Simulation summary

Calculations on the reaction O-H* + HfCl4 → O-HfCl3* + HCl at a full inhibitor layer of hexafluoroacetylacetone (enol) (bound by Hhfac + OH* → C5HO2F6* + H2O; 2.5 per nm²), less one molecule per cell, on amorphous HfO2 with 6.7 OH per nm² (1.19 nm² cell, gas at 10 Pa) with transition-state theory on optB88-vdW//r²SCAN+rVV10 (remark: not checked against measurements; one patch of a glass that a learned potential made; the reference layer relaxed to a lower form; with estimated vibrations) yield a log10 of the site-normalised net rate (s⁻¹) at 150 °C, parallel reactions not considered of 4.1, a log10 of the site-normalised net rate (s⁻¹) at 250 °C, parallel reactions not considered of 4.1 and a log10 of the site-normalised net rate (s⁻¹) at 350 °C, parallel reactions not considered of 4.1. Calculations on the reaction Ru(tmm)(CO)3 → Ru(tmm)(CO)2* + CO* (Ru(tmm)(CO)3 = tricarbonyl(trimethylenemethane)ruthenium) at a full inhibitor layer of butanethiol (bound by BuSH → C4H9S* + ½ H2; 6.1 per nm²) on W(110) (clean surface) (at a gas pressure of 10 Pa, in a 1.48 nm² simulation cell) with transition-state theory on optB88-vdW//r²SCAN+rVV10 (remark: not checked against measurements; from a constrained structure, not a true saddle; the final products' energy is unknown; the inhibitors move aside, over an unknown barrier; the top may be a constrained point on the way into the layer; with estimated vibrations) yield a log10 of the site-normalised net rate (s⁻¹) at 150 °C, parallel reactions not considered of -72.3, a log10 of the site-normalised net rate (s⁻¹) at 250 °C, parallel reactions not considered of -59.1 and a log10 of the site-normalised net rate (s⁻¹) at 350 °C, parallel reactions not considered of -50.1. Calculations on the reaction Ru(dmbd)(CO)3 → Ru(dmbd)(CO)2* + CO (Ru(dmbd)(CO)3 = tricarbonyl(2,3-dimethylbutadiene)ruthenium) on Si(100)-(2×1), with one OH and one H on each dimer, and every OH on the same side of the row (1.18 nm² cell, gas at 10 Pa) with transition-state theory on HSE06-D3(BJ)//r²SCAN+rVV10 (remark: r2SCAN+rVV10 missed its lab check on sticking probabilities; with estimated vibrations) yield a log10 of the site-normalised net rate (s⁻¹) at 150 °C, parallel reactions not considered of -14.1, a log10 of the site-normalised net rate (s⁻¹) at 250 °C, parallel reactions not considered of -11.6, a log10 of the site-normalised net rate (s⁻¹) at 350 °C, parallel reactions not considered of -9.9 and a log10 of the site-normalised net rate (s⁻¹) at 450 °C, parallel reactions not considered of -8.6. Calculations on the reaction SiMe3(NMe2) → SiMe3* + NMe2* (SiMe3(NMe2) = (dimethylamino)trimethylsilane) on Rh(111) (clean surface) (at a gas pressure of 10 Pa, in a 0.99 nm² simulation cell) with transition-state theory on optB88-vdW//r²SCAN+rVV10 (remark: r2SCAN+rVV10 missed its lab check on sticking probabilities; crowded by its periodic images; from a constrained structure, not a true saddle; its electronic state is in doubt; r2SCAN+rVV10's magnetism here may be an artefact; the product can fall back, so it assumes a further step that takes 1 s; with estimated vibrations) yield a log10 of the site-normalised net rate (s⁻¹) at 150 °C, parallel reactions not considered of 3.9, a log10 of the site-normalised net rate (s⁻¹) at 250 °C, parallel reactions not considered of 0.9, a log10 of the site-normalised net rate (s⁻¹) at 350 °C, parallel reactions not considered of -1.4 and a log10 of the site-normalised net rate (s⁻¹) at 450 °C, parallel reactions not considered of -3.1. With transition-state theory on optB88-vdW//r²SCAN+rVV10, we obtain for the reaction MoF6 → MoF5* + F* (opening one of the surface's Si-Ge bonds) on Si0.5Ge0.5(100)-2×1 surface with one hydrogen atom bonded to each end of every dimer (at a gas pressure of 10 Pa, in a 1.22 nm² simulation cell) (remark: r2SCAN+rVV10 missed its lab check on sticking probabilities; a spin crossing wasn't calculated; an electron probably moves on adsorption; from a constrained structure, not a true saddle; its electronic state is in doubt; one random arrangement of the alloy; the path was followed in a higher electronic state; the product can fall back, so it assumes a further step that takes 1 s; with estimated vibrations) a log10 of the site-normalised net rate (s⁻¹) at 150 °C, parallel reactions not considered of -5.7, a log10 of the site-normalised net rate (s⁻¹) at 250 °C, parallel reactions not considered of -7.1, a log10 of the site-normalised net rate (s⁻¹) at 350 °C, parallel reactions not considered of -8.0 and a log10 of the site-normalised net rate (s⁻¹) at 450 °C, parallel reactions not considered of -8.7. Calculations on the reaction Ru(tmm)(CO)3 → Ru(tmm)(CO)2* + CO (Ru(tmm)(CO)3 = tricarbonyl(trimethylenemethane)ruthenium) at a full inhibitor layer of butylphosphonic acid (bound by BuPO3H2 + OH* → PC4H10O3* + H2O; 4.7 per nm²) on amorphous Ta2O5 with 4.7 OH/nm² (at a gas pressure of 10 Pa, in a 1.27 nm² simulation cell) with transition-state theory on rev-vdW-DF2//r²SCAN+rVV10 (remark: not checked against measurements; a structure isn't fully relaxed; from a constrained structure, not a true saddle; one patch of a glass that a learned potential made; other bonds change too; the final products' energy is unknown; the inhibitors move aside, over an unknown barrier; the slab has a lower form; with estimated vibrations) yield a log10 of the site-normalised net rate (s⁻¹) at 150 °C, parallel reactions not considered of -114.8, a log10 of the site-normalised net rate (s⁻¹) at 250 °C, parallel reactions not considered of -93.0 and a log10 of the site-normalised net rate (s⁻¹) at 350 °C, parallel reactions not considered of -78.2. Calculations on the reaction C8H20NSi* + H2 → SiMe2(nBu)(NMe2) + H* at a full inhibitor layer of butyl(dimethylamino)dimethylsilane (bound by SiMe2(nBu)(NMe2) → SiC8H20N* + ½ H2; 1.3 per nm²) on bare Cu(111) (1.48 nm² cell, gas at 10 Pa) with transition-state theory on r²SCAN+rVV10 (remark: this method missed its lab check on layers' densities and losses) yield a log10 of the site-normalised net rate (s⁻¹) at 150 °C, parallel reactions not considered of -3.8, a log10 of the site-normalised net rate (s⁻¹) at 250 °C, parallel reactions not considered of -2.6, a log10 of the site-normalised net rate (s⁻¹) at 350 °C, parallel reactions not considered of -1.7 and a log10 of the site-normalised net rate (s⁻¹) at 450 °C, parallel reactions not considered of -1.1. Calculations on the reaction [C6H6N]* + MoCl5 → Cl* + [C6H6N]MoCl4* at a full inhibitor layer of aniline (bound by aniline → C6H6N* + ½ H2; 4.0 per nm²) on (2×2) oxygen-covered Ru(0001) surface (¼ ML in threefold hcp sites) (at a gas pressure of 10 Pa, in a 1.76 nm² simulation cell) with transition-state theory on optB88-vdW//r²SCAN+rVV10 (remark: not checked against measurements; an unconfirmed saddle; each molecule is taken to wait as the bound ion; the adsorbed precursor is ionized, so this holds only at about one per cell; the product can fall back, so it assumes a further step that takes 1 s; with estimated vibrations) yield a log10 of the site-normalised net rate (s⁻¹) at 250 °C, parallel reactions not considered of -10.2, a log10 of the site-normalised net rate (s⁻¹) at 400 °C, parallel reactions not considered of -7.3 and a log10 of the site-normalised net rate (s⁻¹) at 550 °C, parallel reactions not considered of -7.0. Calculations on the reaction O-H* + Ru(acac)3 → O-Ru(acac)2* + Hacac (Ru(acac)3 = tris(acetylacetonato)ruthenium) on disordered RuO2 layer on Ru(0001), with 3.8 OH per nm² (a model of ruthenium's native oxide) (1.57 nm² cell, gas at 10 Pa) with transition-state theory on optB88-vdW//r²SCAN+rVV10 (remark: r2SCAN+rVV10 missed its lab check on sticking probabilities; its electronic state is in doubt; one patch of a glass that a learned potential made) yield a log10 of the site-normalised net rate (s⁻¹) at 150 °C, parallel reactions not considered of -0.1, a log10 of the site-normalised net rate (s⁻¹) at 250 °C, parallel reactions not considered of 1.4, a log10 of the site-normalised net rate (s⁻¹) at 350 °C, parallel reactions not considered of 0.5 and a log10 of the site-normalised net rate (s⁻¹) at 450 °C, parallel reactions not considered of -0.2. Calculations on the reaction O-H* + MoF6 → O-MoF5* + HF (with that O pulled off the surface in the product's settled form) on hydroxylated h-La2O3(0001) with 10.0 OH nm⁻² (at a gas pressure of 10 Pa, in a 1.20 nm² simulation cell) with transition-state theory on HSE06-D3(BJ)//r²SCAN+rVV10 (remark: r2SCAN+rVV10 missed its lab check on sticking probabilities; a higher saddle may lie on the way; an unconfirmed saddle; an upper limit; includes a surface proton's move; the slab has a lower form; the surface has many forms, and lower ones may exist) yield a log10 of the site-normalised net rate (s⁻¹) at 150 °C, parallel reactions not considered of -10.9, a log10 of the site-normalised net rate (s⁻¹) at 250 °C, parallel reactions not considered of -6.6, a log10 of the site-normalised net rate (s⁻¹) at 350 °C, parallel reactions not considered of -3.6 and a log10 of the site-normalised net rate (s⁻¹) at 450 °C, parallel reactions not considered of -1.5. Calculations on the reaction Ru(EtCp)* + H2 → RuH(EtCp)* + H* (with that H on an atom that held the fragment) on amorphous WO3 with 4.1 OH per nm² (a model of tungsten's native oxide), carrying the product of O-H* + Ru(EtCp)(dmpd) → O-Ru(EtCp)* + Hdmpd (at a gas pressure of 10 Pa, in a 1.46 nm² simulation cell) with transition-state theory on optB88-vdW//r²SCAN+rVV10 (remark: not checked against measurements; one patch of a glass that a learned potential made; the adsorbed and transition states count from slightly different forms of the surface; the precursor's own reaction is doubtful; the product can fall back, so it assumes a further step that takes 1 s; the reference surface relaxed to a lower form) yield a log10 of the site-normalised net rate (s⁻¹) at 150 °C, parallel reactions not considered of -16.3, a log10 of the site-normalised net rate (s⁻¹) at 250 °C, parallel reactions not considered of -15.2, a log10 of the site-normalised net rate (s⁻¹) at 350 °C, parallel reactions not considered of -14.5 and a log10 of the site-normalised net rate (s⁻¹) at 450 °C, parallel reactions not considered of -13.9. With transition-state theory on optB88-vdW//r²SCAN+rVV10, we obtain for the reaction Hf(NMe2)4 → C8H23HfN4* + H* (by C-H scission; Hf(NMe2)4 = tetrakis(dimethylamido)hafnium) at a full inhibitor layer of (dimethylamino)trimethylsilane (bound by SiMe3(NMe2) → SiC5H14N* + H*; 2.7 per nm²) on clean CoSi2(111) surface with Si-Co-Si trilayer termination (at a gas pressure of 10 Pa, in a 1.10 nm² simulation cell) (remark: not checked against measurements; from a constrained structure, not a true saddle; the final products' energy is unknown; with estimated vibrations) a log10 of the site-normalised net rate (s⁻¹) at 150 °C, parallel reactions not considered of -45.4, a log10 of the site-normalised net rate (s⁻¹) at 250 °C, parallel reactions not considered of -38.4 and a log10 of the site-normalised net rate (s⁻¹) at 350 °C, parallel reactions not considered of -33.6. Calculations on the reaction [C6H5O]* + Hf(NMe2)4 → NMe2* + [C6H5O]Hf(NMe2)3 (Hf(NMe2)4 = tetrakis(dimethylamido)hafnium) at a full inhibitor layer of phenol (bound by phenol → C6H5O* + H*; 1.7 per nm²) on amorphous Si3N4 with 4.3 NH2 and 4.3 NH per nm² (1.16 nm² cell, gas at 10 Pa) with transition-state theory on HSE06-D3(BJ)//r²SCAN+rVV10 (remark: not checked against measurements; from a constrained structure, not a true saddle; its edge-sharing tetrahedra may be unusually reactive; one patch of a glass that a learned potential made; the slab has a lower form; with estimated vibrations) yield a log10 of the site-normalised net rate (s⁻¹) at 150 °C, parallel reactions not considered of -14.8, a log10 of the site-normalised net rate (s⁻¹) at 250 °C, parallel reactions not considered of -12.9 and a log10 of the site-normalised net rate (s⁻¹) at 350 °C, parallel reactions not considered of -11.6. Calculations on the reaction Ru(tmm)(CO)3 → Ru(tmm)(CO)2* + CO (Ru(tmm)(CO)3 = tricarbonyl(trimethylenemethane)ruthenium) on α-cristobalite SiO2(101) with a surface OCH3 density of 4.9 nm⁻² (at a gas pressure of 10 Pa, in a 1.63 nm² simulation cell) with transition-state theory on ωB97M-V//r²SCAN+rVV10 (remark: r2SCAN+rVV10 missed its lab check on sticking probabilities) yield a log10 of the site-normalised net rate (s⁻¹) at 150 °C, parallel reactions not considered of -14.1, a log10 of the site-normalised net rate (s⁻¹) at 250 °C, parallel reactions not considered of -11.4, a log10 of the site-normalised net rate (s⁻¹) at 350 °C, parallel reactions not considered of -9.6 and a log10 of the site-normalised net rate (s⁻¹) at 450 °C, parallel reactions not considered of -8.3. Calculations on the reaction MoOF3* + H2 → MoHF3(OH)* on hydroxylated monoclinic ZrO2(-111), with 4.5 bridging OH per nm², carrying the product of O-H* + MoOF4 → O-MoOF3* + HF (1.33 nm² cell, gas at 10 Pa) with transition-state theory on rev-vdW-DF2//r²SCAN+rVV10 (remark: not checked against measurements; includes a rearrangement of the surface; the product can fall back, so it assumes a further step that takes 1 s; with estimated vibrations) yield a log10 of the site-normalised net rate (s⁻¹) at 150 °C, parallel reactions not considered of -15.9, a log10 of the site-normalised net rate (s⁻¹) at 250 °C, parallel reactions not considered of -15.1, a log10 of the site-normalised net rate (s⁻¹) at 350 °C, parallel reactions not considered of -14.5 and a log10 of the site-normalised net rate (s⁻¹) at 450 °C, parallel reactions not considered of -14.1. Calculations on the reaction Ru(dmbd)(CO)3 → Ru(dmbd)(CO)2* + CO (Ru(dmbd)(CO)3 = tricarbonyl(2,3-dimethylbutadiene)ruthenium) on hydroxylated (0001) surface of wurtzite ZnO with 5.6 bridging OH groups per nm² (at a gas pressure of 10 Pa, in a 1.08 nm² simulation cell) with transition-state theory on r²SCAN+rVV10 (remark: this method missed its lab check on sticking probabilities; a lower, reacted state exists; the polar slab has an unscreened field) yield a log10 of the site-normalised net rate (s⁻¹) at 150 °C, parallel reactions not considered of -8.2, a log10 of the site-normalised net rate (s⁻¹) at 250 °C, parallel reactions not considered of -7.0, a log10 of the site-normalised net rate (s⁻¹) at 350 °C, parallel reactions not considered of -6.2 and a log10 of the site-normalised net rate (s⁻¹) at 450 °C, parallel reactions not considered of -5.5.